{"formula": "hexagonal Mo₃ReS₈", "sg": "P-6m2", "case": "(0001) plane strained biaxially by +3%", "xc": "HSE03", "largest spin moment on one atom [μB]": 0.579}
{"formula": "orthorhombic KNaNiF₄", "sg": "Fmm2", "case": "(001) plane strained biaxially by -1.5%", "xc": "DFT (r2SCAN)", "longest distance from K to its first shell of neighbours [Å]": 2.755, "strain normal to the (001) plane [%]": 0.967}
{"formula": "Zn2TiSnO6", "sg": "R3", "case": "+1.5% uniaxial strain along [0001], other dimensions held", "xc": "DFT-PBEsol", "remark": "doubtful", "hole mass (harmonic mean over directions) [m_e]": 2.545}
{"formula": "orthorhombic IrCoSi₂", "sg": "Pmn2₁", "xc": "DFT (LDA)", "density of states within about 0.2 eV of the Fermi level [states/eV per atom]": 0.403}
{"formula": "Cs2LiAlI6", "sg": "P4/mmm", "xc": "DFT-PBE", "lattice constant a [Å]": 5.882, "lattice constant c [Å]": 12.12, "density [g/cm³]": 4.201, "mean distance to the nearest neighbour [Å]": 3.056}
{"formula": "bcc elemental iron", "xc": "DFT (r2SCAN)", "magnetic moment [μB per atom]": 2.63, "experimental value": "saturation moment per atom 2.21 μB (total moment, spin plus orbital)"}
{"formula": "rhombohedral LiSbS₃", "sg": "R3c", "xc": "PET-MAD-S 1.6 (machine-learned potential)", "volume [Å³ per atom]": 20.1}
{"formula": "orthorhombic TiNb₄VN₆", "sg": "Pmm2", "case": "under 12 GPa pressure", "xc": "DFT (r2SCAN)", "density of states within about 0.4 eV of the Fermi level [states/eV per atom]": 0.488}
{"formula": "cubic zirconium oxide", "xc": "rigid-ion Morse (force field)", "longitudinal speed of sound in a polycrystal [km/s]": 9.151, "transverse speed of sound in a polycrystal [km/s]": 5.111, "elastic Debye temperature [K]": 761.5, "experimental value": "ZrO2 (phase not stated): longitudinal speed of sound 7020 m/s (ceramic, sample density 5.70 g/cm3), transverse speed of sound 3660 m/s, or 3.66 km/s (ceramic, sample density 5.70 g/cm3)"}
{"formula": "orthorhombic Na₂CdSe₂", "sg": "Ibam", "case": "in the Na₂ZnSe₂ lattice", "xc": "DFT-PBEsol", "mean distance to the nearest neighbour [Å]": 2.689, "mean distance from the Cd site to its 4 nearest neighbours [Å]": 2.628}
{"formula": "tetragonal TaTiRu₂", "sg": "P4/mmm", "case": "+4.5% [110]/[001] shear strain", "xc": "DFT (r2SCAN)", "mean Fermi velocity [10⁵ m/s]": 3.483, "energy relative to the unstrained cell [meV/atom]": 9.193, "shear stress [GPa]": 4.339}
{"formula": "BaPbZrHfO6", "sg": "Pmmm", "case": "on the lattice of BaPbZrTiO6", "xc": "DFT-PBE", "remark": "doubtful", "electron effective mass [electron masses]": 0.61}